Compound & Symmetry & System & Functional & Remark & Result \\
\hline
heavily Si-doped GaN (P6₃mc) at a doping level of 6.1×10²⁰ cm⁻³ (1.39% of Ga replaced) & - & neutral dopants arranged periodically, fixed undoped r2SCAN cell, without spin-orbit interaction & LAK on r²SCAN geometries & not checked against measurements & Fermi level position with respect to the conduction band edge (EF − Ec) 0.924 eV \\
diamond cubic Si & Fd-3m & Ir at a substitutional site (Ir_Si), charge-neutral paramagnetic centers with 1 unpaired electron, N_def = 1×10^20 cm^-3 & HSE06 (partly with r²SCAN force constants) + T-matrix and Boltzmann transport & the same calculation in r2SCAN missed its lab check; leaves out scattering by the defect's spin or reorientation; rough, as its electronic state depends on the k-points & lattice thermal conductivity κL at 200 K 55.7 W/(m K); lattice thermal conductivity κL at 400 K 37.7 W/(m K); lattice thermal conductivity κL at 600 K 29.1 W/(m K) \\
interstitial F in a stack of monoclinic HfO2(001) between Ti3AlC(001) electrodes & - & 2.0 Å from the electrode's outer plane at interface 1, 7.5×10¹³ per cm² & GGA-PBEsol & one site in one model & defect-induced gain in Bader electrons of the electrode -0.49; Bader charge of the F atom -0.91 e \\
two-atom system of uncharged As and Cs in free space & - & lowest-energy electronic solution found, vs. two non-interacting atoms & scalar-relativistic Hartree-Fock & not checked against measurements & potential energy of interaction with the atoms 0.3 Å apart 10607.3 eV; potential energy of interaction with the atoms 0.35 Å apart 7217.1 eV; potential energy of interaction with the atoms 0.4 Å apart 5020.5 eV; potential energy of interaction with the atoms 0.45 Å apart 3538.8 eV; potential energy of interaction with the atoms 0.5 Å apart 2581.5 eV; potential energy of interaction with the atoms 0.6 Å apart 1477.3 eV \\